Calculated properties

1. PdAg3 in #59, neutral Pd_Ag defect (site 2 of 2), 32-atom cell, Pd-rich: PET-OMat-S (machine-learned potential) formation energy E_f -0.09 eV
2. TaW2MoS8 in P1, neutral S-on-W antisite (site 1 of 2), 24-atom cell, from the pure elements: r²SCAN+SOC (remark: doubtful: it includes the strain energy of another functional's geometry) formation energy E_f 4.95 eV
3. IrPt6Pd in #123, neutral v_Pd defect, 32-atom cell, from the pure elements: PET-OMAD-S (machine-learned potential) formation energy E_f 1.16 eV
4. CaBi in P4/mmm, neutral Bi vacancy, 32-atom cell, Bi-rich: PET-OMat-S (machine-learned potential) formation energy E_f 0.98 eV
5. NaGaAs in #12, neutral Ga_As defect, 36-atom cell, from the pure elements: SCAN+rVV10 (remark: doubtful: it includes the strain energy of another functional's geometry) formation energy E_f 1.92 eV
6. Sr2Rh3PdGe4 in #115, neutral Rh_Ge defect (site 3 of 3), 30-atom cell, from the pure elements: DFT-PBEsol formation energy E_f 2.01 eV
7. ordered Zr0.75Ti0.25N in #65, neutral H_i defect, 32-atom cell, from the pure elements: DFT-PBEsol formation energy E_f 1.36 eV
8. ordered Ta0.5Nb0.5As in #44, neutral v_As defect (next to 2 Nb and 4 Ta), under -2.4% of biaxial strain in the (001) plane ({001} on the underlying tetragonal axes), 36-atom cell, from the pure elements: DFT-PBEsol formation energy E_f 4.02 eV
9. Mg2CdZn3S6 in #8, neutral Cd_i defect, 24-atom cell, from the pure elements: DFT (r2SCAN) formation energy E_f 3.35 eV
10. Zr5AlSn3 in #193, neutral v_Sn defect, 36-atom cell, from the pure elements: DFT-PBEsol formation energy E_f 4.15 eV
11. InAl5As6 in C2, neutral In vacancy, 48-atom cell, from the pure elements: hybrid DFT (HSE06) formation energy E_f 4.17 eV
12. InGa5Sb6 in #1, neutral Ga_Sb defect (site 3 of 6), 24-atom cell, from the pure elements: DFT-PBEsol (remark: doubtful) formation energy E_f 0.86 eV
13. Zn7Al in #225, neutral v_Al defect, 32-atom cell, Al-rich: DFT-PBEsol (remark: doubtful) formation energy E_f 0.63 eV
14. LaYGa2 in #123, neutral v_La defect, 32-atom cell, from the pure elements: r²SCAN+SOC (remark: doubtful: it includes the strain energy of another functional's geometry) formation energy E_f 1.94 eV
15. Ta2O5 in Pbam, neutral O vacancy (site 3 of 3), 28-atom cell, O-rich: DFT (LDA) (remark: doubtful: it includes the strain energy of another functional's geometry) formation energy E_f 6.80 eV
16. ordered Mg0.5Hg0.5I in #194, neutral v_Hg defect, 32-atom cell, from the pure elements: hybrid DFT (HSE06) formation energy E_f -0.09 eV